DFT results

compound	system	functional	remark	anharmonicity-corrected wavenumber (Morse model) [cm-1]
α-cristobalite SiO2(101) with 4.9 single silanols per nm²	band of the N-H stretch of NH bonded to Mo and N (mixed with the symmetric N-H stretch of weakly hydrogen-bonded NH2 bonded to N; one mode per cell) at the reacting site after the step O-MoCl4* + N2H4 → O-MoCl3(NHNH2)* + HCl (earlier: MoCl5 binds at O-H and loses Cl as HCl), 1.6 nm² cell	r2SCAN+rVV10	such values missed their lab check in r2SCAN+rVV10; the product may have lower forms; rough for a hydrogen-bonded group	3267